Ac2O2Se in P-3m1 was studied in r2SCAN + SOC, where its spin splitting of the valence band equals 0.00 meV, its coefficient α of the SOC-induced valence-band spin splitting equals 0.00 eV Å, its energy separation of the spin-split conduction bands equals 0.00 meV and its conduction-band spin-splitting constant α equals 0.00 eV Å.

K5AlW6O22 in C2 was studied in r2SCAN + SOC, where its spin splitting of the valence band equals 0.00 meV, its energy separation of the spin-split conduction bands equals 9 meV and its conduction-band spin-splitting constant α equals 0.12 eV Å.

α-SnSe in Pnma was studied in r2SCAN + SOC, where its spin splitting of the valence band equals 0.00 meV, its coefficient α of the SOC-induced valence-band spin splitting equals 0.00 eV Å, its energy separation of the spin-split conduction bands equals 0.00 meV and its conduction-band spin-splitting constant α equals 0.00 eV Å.

KHS4 in P-1 was studied in r2SCAN + SOC, where its spin splitting of the valence band equals 0.00 meV, its coefficient α of the SOC-induced valence-band spin splitting equals 0.00 eV Å, its energy separation of the spin-split conduction bands equals 0.00 meV and its conduction-band spin-splitting constant α equals 0.00 eV Å.

Within r2SCAN + SOC, NaPaTiO5 in C2/c is found to have a spin splitting of the valence band of 0.00 meV, a coefficient α of the SOC-induced valence-band spin splitting of 0.00 eV Å, an energy separation of the spin-split conduction bands of 0.00 meV and a conduction-band spin-splitting constant α of 0.00 eV Å.

Ag2Zn(CO3)2 in R-3 was studied in r2SCAN + SOC, where its spin splitting of the valence band equals 0.00 meV, its coefficient α of the SOC-induced valence-band spin splitting equals 0.00 eV Å, its energy separation of the spin-split conduction bands equals 0.00 meV and its conduction-band spin-splitting constant α equals 0.00 eV Å.

Within r2SCAN + SOC, SrMg2Ti2O7 in Imm2 is found to have a spin splitting of the valence band of 0.00 meV and an energy separation of the spin-split conduction bands of 0.00 meV.

C4H9N9O5 in P-1 was studied in r2SCAN + SOC, where its spin splitting of the valence band equals 0.00 meV, its coefficient α of the SOC-induced valence-band spin splitting equals 0.00 eV Å, its energy separation of the spin-split conduction bands equals 0.00 meV and its conduction-band spin-splitting constant α equals 0.00 eV Å.

Within r2SCAN + SOC, NaAu(IO3)4 in P1 is found to have a spin splitting of the valence band of 71 meV and an energy separation of the spin-split conduction bands of 44 meV.

brookite TiO2 in Pbca was studied in r2SCAN + SOC, where its spin splitting of the valence band equals 0.00 meV, its coefficient α of the SOC-induced valence-band spin splitting equals 0.00 eV Å, its energy separation of the spin-split conduction bands equals 0.00 meV and its conduction-band spin-splitting constant α equals 0.00 eV Å.

ordered Rb0.5K2.5Bi in P3m1 was studied in r2SCAN + SOC, where its spin splitting of the valence band equals 0.00 meV, its energy separation of the spin-split conduction bands equals 0.00 meV and its conduction-band spin-splitting constant α equals 0.15 eV Å.

Within r2SCAN + SOC, BaPb3Cl8 in I4/mmm is found to have a spin splitting of the valence band of 0.00 meV, a coefficient α of the SOC-induced valence-band spin splitting of 0.00 eV Å, an energy separation of the spin-split conduction bands of 0.00 meV and a conduction-band spin-splitting constant α of 0.00 eV Å.

RaHf(PO4)2 in C2/m was studied in r2SCAN + SOC, where its spin splitting of the valence band equals 0.00 meV, its coefficient α of the SOC-induced valence-band spin splitting equals 0.00 eV Å, its energy separation of the spin-split conduction bands equals 0.00 meV and its conduction-band spin-splitting constant α equals 0.00 eV Å.

Within r2SCAN + SOC, Li2AgNpO6 in C2/m (remark: Its Ag is formally divalent, but has no moment here. Opposed spins weren't tried, and may lie lower and have a far wider gap, so this state and its values may be false) is found to have a spin splitting of the valence band of 0.00 meV, a coefficient α of the SOC-induced valence-band spin splitting of 0.00 eV Å, an energy separation of the spin-split conduction bands of 0.00 meV and a conduction-band spin-splitting constant α of 0.00 eV Å.

Ba6N2Te3 in R-3c was studied in r2SCAN + SOC, where its spin splitting of the valence band equals 0.00 meV, its coefficient α of the SOC-induced valence-band spin splitting equals 0.00 eV Å, its energy separation of the spin-split conduction bands equals 0.00 meV and its conduction-band spin-splitting constant α equals 0.00 eV Å.

(N2H5)2(C2N8) in P-1 was studied in r2SCAN + SOC, where its spin splitting of the valence band equals 0.00 meV, its coefficient α of the SOC-induced valence-band spin splitting equals 0.00 eV Å, its energy separation of the spin-split conduction bands equals 0.00 meV and its conduction-band spin-splitting constant α equals 0.00 eV Å.

MoTeO6 in R-3 was studied in r2SCAN + SOC, where its spin splitting of the valence band equals 0.00 meV, its coefficient α of the SOC-induced valence-band spin splitting equals 0.00 eV Å, its energy separation of the spin-split conduction bands equals 0.00 meV and its conduction-band spin-splitting constant α equals 0.00 eV Å.

Within r2SCAN + SOC, CdH2SBr2 in Cmc2_1 is found to have a spin splitting of the valence band of 38 meV, a coefficient α of the SOC-induced valence-band spin splitting of 0.17 eV Å, an energy separation of the spin-split conduction bands of 0.00 meV and a conduction-band spin-splitting constant α of 0.08 eV Å.

Within r2SCAN + SOC, C7H9NO in P2_1/c is found to have a spin splitting of the valence band of 0.00 meV, a coefficient α of the SOC-induced valence-band spin splitting of 0.00 eV Å, an energy separation of the spin-split conduction bands of 0.00 meV and a conduction-band spin-splitting constant α of 0.00 eV Å.

Within r2SCAN + SOC, BaSrTe4 in P4/nbm is found to have a spin splitting of the valence band of 0.00 meV, a coefficient α of the SOC-induced valence-band spin splitting of 0.00 eV Å, an energy separation of the spin-split conduction bands of 0.00 meV and a conduction-band spin-splitting constant α of 0.00 eV Å.

CsTl2AcBr6 in R3 was studied in r2SCAN + SOC, where its spin splitting of the valence band equals 5 meV, its coefficient α of the SOC-induced valence-band spin splitting equals 0.13 eV Å, its energy separation of the spin-split conduction bands equals 280 meV and its conduction-band spin-splitting constant α equals 1.1 eV Å.

Within r2SCAN + SOC, BaLa2(TeO6)(O2) in P-1 is found to have a spin splitting of the valence band of 0.00 meV, a coefficient α of the SOC-induced valence-band spin splitting of 0.00 eV Å, an energy separation of the spin-split conduction bands of 0.00 meV and a conduction-band spin-splitting constant α of 0.00 eV Å.

LaScO2Se in Cmcm was studied in r2SCAN + SOC, where its spin splitting of the valence band equals 0.00 meV, its coefficient α of the SOC-induced valence-band spin splitting equals 0.00 eV Å, its energy separation of the spin-split conduction bands equals 0.00 meV and its conduction-band spin-splitting constant α equals 0.00 eV Å.

Within r2SCAN + SOC, Li4SiSe4 in Cmcm is found to have a spin splitting of the valence band of 0.00 meV, a coefficient α of the SOC-induced valence-band spin splitting of 0.00 eV Å, an energy separation of the spin-split conduction bands of 0.00 meV and a conduction-band spin-splitting constant α of 0.00 eV Å.